DFT results

With r²SCAN+rVV10, we obtain for tetrakis(tert-butoxo)hafnium adsorbed on a full inhibitor layer of butanethiol (bound by BuSH → C4H9* + S* + ½ H2; 2.7 per nm²) on W(110) (clean surface) (surface cell area 1.48 nm²) (remark: the inhibitors move aside, over an unknown barrier) a d_min(H_molecule–H_inhibitor) of 2.20 angstrom, a Hf height of the precursor above the pristine layer's top heavy atom of 2.4 angstrom and a Bader net charge of the adsorbate of -0.01 e. Calculations on tricarbonyl(1,3-cyclohexadiene)ruthenium adsorbed on a full inhibitor layer of butanethiol (bound by BuSH → C4H9S* + ½ H2; 5.7 per nm²), less one molecule per cell, on Ru(0001) (clean surface) (surface cell area 1.57 nm²) with r²SCAN+rVV10 yield a d_min(H_molecule–H_inhibitor) of 2.27 angstrom, a Ru height of the precursor above the pristine layer's top heavy atom of 1.7 angstrom and a Bader net charge of the adsorbate of -0.01 e. Calculations on tricarbonyl(trimethylenemethane)ruthenium adsorbed on a full inhibitor layer of trichloro(propyl)silane (bound by Si(nPr)Cl3 → SiC3H7Cl2* + Cl*; 2.0 per nm²) on Cu(111) (clean surface) (surface cell area 1.48 nm²) with r²SCAN+rVV10 yield a d_min(H_molecule–H_inhibitor) of 2.25 angstrom, a Ru height of the precursor above the pristine layer's top heavy atom of 2.3 angstrom and a Bader net charge of the adsorbate of -0.01 e. Calculations on (cyclopentadienyl)tris(dimethylamido)hafnium adsorbed on a full inhibitor layer of (dimethylamino)trimethylsilane (bound by SiMe3(NMe2) + H* → SiC3H9* + C2H7N; 2.8 per nm²) on a-SiO2 (4.1 OH/nm²) (surface cell area 1.45 nm²) with r²SCAN+rVV10 (remark: one patch of a glass that a learned potential made; the slab has a lower form) yield a d_min(H_molecule–H_inhibitor) of 2.02 angstrom, a Hf height of the precursor above the pristine layer's top heavy atom of 2.1 angstrom and a Bader net charge of the adsorbate of 0.01 e. Calculations on tricarbonyl(trimethylenemethane)ruthenium adsorbed on a full inhibitor layer of acetylacetone (enol) (bound by Hacac → C5H7O2* + ½ H2; 3.4 per nm²) on bare (100) face of TiN (surface cell area 1.78 nm²) with r²SCAN+rVV10 (remark: its electronic state is in doubt) yield a d_min(H_molecule–H_inhibitor) of 2.29 angstrom, a Ru height of the precursor above the pristine layer's top heavy atom of 3.6 angstrom and a Bader net charge of the adsorbate of -0.02 e. With r²SCAN+rVV10, we obtain for (diisopropylamino)silane adsorbed on a full inhibitor layer of (dimethylamino)trimethylsilane (bound by SiMe3(NMe2) → SiC5H14N* + ½ H2; 2.0 per nm²) on Mo(110) (clean surface) (surface cell area 1.54 nm²) (remark: its electronic state is in doubt) a d_min(H_molecule–H_inhibitor) of 2.15 angstrom, a Si height of the precursor above the pristine layer's top heavy atom of 3.3 angstrom and a Bader net charge of the adsorbate of -0.01 e. With r²SCAN+rVV10, we obtain for tetrakis(dimethylamido)molybdenum adsorbed on a full inhibitor layer of aniline (bound by aniline + OH* → C6H6N* + H2O; 4.5 per nm²), less one molecule per cell, on a-Al2O3 (7.2 OH/nm²) (surface cell area 1.11 nm²) (remark: one patch of a glass that a learned potential made; the slab has a lower form) a d_min(H_molecule–H_inhibitor) of 2.29 angstrom, a Mo height of the precursor above the pristine layer's top heavy atom of 2.8 angstrom and a Bader net charge of the adsorbate of 0.01 e. Calculations on tetrakis(tert-butoxo)hafnium adsorbed on a full inhibitor layer of acetylacetone (enol) (bound by Hacac + OH* → C5H7O2* + H2O; 3.3 per nm²) on a-HfO2 (6.7 OH/nm²) (surface cell area 1.19 nm²) with r²SCAN+rVV10 (remark: crowded by its periodic images; one patch of a glass that a learned potential made) yield a d_min(H_molecule–H_inhibitor) of 2.04 angstrom, a Hf height of the precursor above the pristine layer's top heavy atom of 2.4 angstrom and a Bader net charge of the adsorbate of 0.00 e. With r²SCAN+rVV10, we obtain for tetrakis(dimethylamido)hafnium adsorbed on a full inhibitor layer of pivalic acid (bound by tBuCOOH + NH2* → C5H9O2* + NH3; 3.4 per nm²), less one molecule per cell, on amorphous Si3N4 with 4.3×10¹⁴ cm⁻² NH2 and 4.3×10¹⁴ cm⁻² NH (surface cell area 1.16 nm²) (remark: one patch of a glass that a learned potential made; the slab has a lower form) a d_min(H_molecule–H_inhibitor) of 2.28 angstrom, a Hf height of the precursor above the pristine layer's top heavy atom of 1.9 angstrom and a Bader net charge of the adsorbate of 0.01 e.